{"compound": "the gas-phase dissociative electron attachment e⁻ + Te(tBu)F → Te(tBu) + F⁻", "method": "B2GP-PLYP-D3(BJ)//ωB97X-D3(BJ)", "remark": "not checked against measurements", "0 K thermochemical limit for the reaction [eV]": 0.21}
{"compound": "electron-impact fragmentation of TiHCl3 gas into the cation TiCl3⁺ and the atomic anion H⁻", "method": "B2GP-PLYP-D3(BJ)//ωB97X-D3(BJ)", "remark": "not checked against measurements", "0 K thermochemical limit for the reaction [eV]": 10.41}
{"compound": "electron-impact fragmentation of ZnHF gas into the cation ZnF⁺ and the atomic anion H⁻", "method": "r²SCAN-D4//ωB97X-D3(BJ)", "remark": "not checked against measurements", "0 K thermochemical limit for the reaction [eV]": 12.39}
{"compound": "the gas-phase dissociative electron attachment e⁻ + RhMeF → RhF + CH3⁻", "method": "B2GP-PLYP-D3(BJ)//ωB97X-D3(BJ)", "remark": "not checked against measurements", "0 K thermochemical limit for the reaction [eV]": 2.24}
{"compound": "gas-phase dissociative electron attachment e⁻ + SbEtCl2 → SbCl2 + C2H5⁻", "method": "r²SCAN-D4//ωB97X-D3(BJ)", "remark": "not checked against measurements", "0 K thermochemical limit for the reaction [eV]": 2.60}
{"compound": "gas-phase DEA reaction COBr + e⁻ → CBr⁻ + O", "method": "PBE0-D3(BJ)//ωB97X-D3(BJ)", "remark": "not checked against measurements", "0 K thermochemical limit for the reaction [eV]": 6.03}
{"compound": "gas-phase dissociative ionization e⁻ + Si(NMe2)(OH) → Si(NMe2) + OH⁺ + 2 e⁻", "method": "B2GP-PLYP-D3(BJ)//ωB97X-D3(BJ)", "remark": "not checked against measurements", "0 K thermochemical limit for the reaction [eV]": 18.02}
{"compound": "gas-phase ion-pair formation e⁻ + Hf(NMe2)3(NEtMe) → Hf(NMe2)3⁺ + NEtMe⁻ + e⁻", "method": "PBE0-D3(BJ)//ωB97X-D3(BJ)", "remark": "not checked against measurements", "0 K thermochemical limit for the reaction [eV]": 8.70}
{"compound": "the gas-phase ion-pair formation e⁻ + MoO2ClBr → MoOClBr⁺ + O⁻ + e⁻", "method": "ωB97M-V//ωB97X-D3(BJ)", "remark": "not checked against measurements", "0 K thermochemical limit for the reaction [eV]": 13.50}
{"compound": "N⁺ + CH⁻ ion-pair channel of gas-phase HCN under electron impact", "system": "parent molecule: hydrogen cyanide", "method": "ωB97M-V//ωB97X-D3(BJ)", "remark": "not checked against measurements", "0 K thermochemical limit for the reaction [eV]": 22.94}
{"compound": "dipolar dissociation (DD) of an isolated AlCl2(OSiH3) molecule by electron impact to give AlCl2⁻ and isomerized SiH3O⁺", "method": "r²SCAN-D4//ωB97X-D3(BJ)", "remark": "not checked against measurements", "0 K thermochemical limit for the reaction [eV]": 9.72}
{"compound": "gas-phase dissociative ionization e⁻ + GaMe(NEt2) → Ga(NEt2) + CH3⁺ + 2 e⁻", "method": "PBE0-D3(BJ)//ωB97X-D3(BJ)", "remark": "not checked against measurements", "0 K thermochemical limit for the reaction [eV]": 11.11}
{"compound": "gas-phase dissociative ionization e⁻ + MoO2Cl2(SMe2) → MoO2Cl2 + Me2S⁺ + 2 e⁻", "method": "B2GP-PLYP-D3(BJ)//ωB97X-D3(BJ)", "remark": "not checked against measurements", "0 K thermochemical limit for the reaction [eV]": 9.21}
{"compound": "gas-phase dissociative ionization e⁻ + V(O)Me2 → V(O)Me + CH3⁺ + 2 e⁻", "method": "ωB97M-V//ωB97X-D3(BJ)", "remark": "not checked against measurements", "0 K thermochemical limit for the reaction [eV]": 12.18}
{"compound": "gas-phase DEA reaction ZnBr2 + e⁻ → ZnBr⁻ + Br", "method": "B2GP-PLYP-D3(BJ)//ωB97X-D3(BJ)", "remark": "not checked against measurements", "0 K thermochemical limit for the reaction [eV]": 1.59}
{"compound": "gas-phase ion-pair formation e⁻ + Zr(NMe2)2 → Zr(NMe2)⁺ (rearranged) + NMe2⁻ + e⁻", "method": "r²SCAN-D4//ωB97X-D3(BJ)", "remark": "not checked against measurements; a ground state's spin is unsure", "0 K thermochemical limit for the reaction [eV]": 8.92}
{"compound": "gas-phase ion-pair formation e⁻ + SiH2F(NsBu2) → SiH2F⁻ + NsBu2⁺ (rearranged) + e⁻", "method": "r²SCAN-D4//ωB97X-D3(BJ)", "remark": "not checked against measurements", "0 K thermochemical limit for the reaction [eV]": 7.12}
{"compound": "gas-phase dissociative electron attachment e⁻ + WCp(CO)2(NO) → W(CO)2(NO)⁻ + Cp", "method": "B2GP-PLYP-D3(BJ)//ωB97X-D3(BJ)", "remark": "not checked against measurements; a ground state's spin is unsure", "0 K thermochemical limit for the reaction [eV]": 4.59}
{"compound": "e + RuCl2Br2 → Cl + RuClBr2+ + 2e (dissociative ionization, gas phase)", "method": "PBE0-D3(BJ)//ωB97X-D3(BJ)", "remark": "not checked against measurements; a ground state's spin is unsure", "0 K thermochemical limit for the reaction [eV]": 11.65}
{"compound": "e + MoO2ClBr → O + MoOClBr+ + 2e (dissociative ionization, gas phase)", "method": "PBE0-D3(BJ)//ωB97X-D3(BJ)", "remark": "not checked against measurements", "0 K thermochemical limit for the reaction [eV]": 14.92}
{"compound": "e + TaH2 → H + TaH+ + 2e (dissociative ionization, gas phase)", "method": "ωB97M-V//ωB97X-D3(BJ)", "remark": "not checked against measurements; a ground state's spin is unsure", "0 K thermochemical limit for the reaction [eV]": 10.05}
{"compound": "gas-phase dissociative ionization e⁻ + BCl(OMe) → B(OMe) + Cl⁺ + 2 e⁻", "method": "PBE0-D3(BJ)//ωB97X-D3(BJ)", "remark": "not checked against measurements", "0 K thermochemical limit for the reaction [eV]": 16.38}
{"compound": "SbO + Br⁻ channel of DEA to gaseous SbOBr", "method": "r²SCAN-D4//ωB97X-D3(BJ)", "remark": "not checked against measurements", "0 K thermochemical limit for the reaction [eV]": -0.35}
{"compound": "gas-phase dissociative electron attachment e⁻ + Sn(OH)(dmap) → Sn(OH)⁻ + dmap", "system": "dmap: 1-dimethylamino-2-propoxo", "method": "r²SCAN-D4//ωB97X-D3(BJ)", "remark": "not checked against measurements", "0 K thermochemical limit for the reaction [eV]": 2.90}